{"formula": "gas-phase dissociation Mg(EtCp)F⁻ → Mg(EtCp)⁻ + F", "xc": "ωB97M-V//ωB97X-D3(BJ)", "remark": "not checked against measurements", "dissociation energy at 0 K [eV]": 5.11}
{"formula": "adsorbed RuH₂(PF₃)₂ on Al/Ru-terminated RuAl(110)", "xc": "RPBE//rev-vdW-DF2", "remark": "the same calculation in rev-vdW-DF2 missed its lab check; a bond is so stretched that an adsorbate may be little more than its pieces; a ligand is bound by another atom than usual", "E_f (vs. Ru(s), HF(g), PH₃(g), H₂(g)) [eV]": -3.57}
{"formula": "monoclinic hafnium oxide", "case": "Sc_Hf–V_O complex, q = +1, 3-fold coordinated O site, host O–Hf bond lengths 2.04–2.14 Å", "xc": "r2SCAN", "remark": "such values missed their lab check, which had only other elements; the frozen core may make Hf's shifts 10 to 20% too large", "initial-state Hf 4f BE shift vs. pristine bulk (one atom, 2.8 Å from defect center) [eV]": 0.26, "initial-state Hf 4f BE shift vs. pristine bulk (one atom, 3.3 Å from defect center) [eV]": 0.38, "initial-state Hf 4f BE shift vs. pristine bulk (one atom, 3.8 Å from defect center) [eV]": 0.29, "initial-state Hf 4f BE shift vs. pristine bulk (one atom, 4.3 Å from defect center) [eV]": 0.03, "initial-state Hf 4f BE shift vs. pristine bulk (one atom, 5.3 Å from defect center) [eV]": 0.45}
{"formula": "H* + Ni(C₂H₅)Cl* → C₂H₆* + NiCl* on Al-terminated Ni₂Al₃(101̄1)", "xc": "rev-vdW-DF2", "remark": "this method puts whole depositions too far uphill", "ΔE of reaction with adsorbates at infinite separation [eV]": 0.08}
{"formula": "Si on Hf's site near the interface of monoclinic HfO2(001) on amorphous SiO2", "case": "depth 5.8 Å into m-HfO₂ measured from interface 1, 7 O neighbours", "xc": "HSE06", "remark": "one site in one model; shallow levels aren't counted; includes a wider rearrangement of the stack", "most stable charge state for EF at the valence band maximum of monoclinic HfO₂ [e]": 2, "most stable charge state with the Fermi level at the conduction-band minimum of monoclinic HfO₂ [e]": -2}
{"formula": "zinc blende GaN co-doped with 25% Be and 25% Hf on the cation sites", "case": "fully relaxed Ga₂₄Be₁₂Hf₁₂N₄₈ supercell, one special quasi-random structure", "xc": "r2SCAN", "remark": "not checked against measurements", "a [Å]": 4.496}
{"formula": "OH on Si-precovered (12.3 Si/nm²) Ru/Si-terminated CsCl-type RuSi(110)", "case": "slab area 0.97 × 10⁻¹⁴ cm² per cell", "xc": "rev-vdW-DF2", "remark": "this method missed its lab check on clean surfaces", "E_f (vs. H₂O(g), H₂(g)) [eV]": -0.92, "ΔΔE_ads vs. clean surface (positive = weaker binding) [eV]": -0.51}
{"formula": "hafnium (Hf)", "sg": "#194", "case": "La diffusing by the vacancy mechanism, occupying the Hf lattice site, associated with a missing Hf atom", "xc": "RPBE on r2SCAN geometries", "remark": "not checked against measurements", "migration barrier in all three dimensions [eV]": 1.14, "E_saddle,max (solute hops) − E_min (solute–vacancy pair) [eV]": 0.08, "solute–vacancy binding energy (positive = attractive) [eV]": 0.50}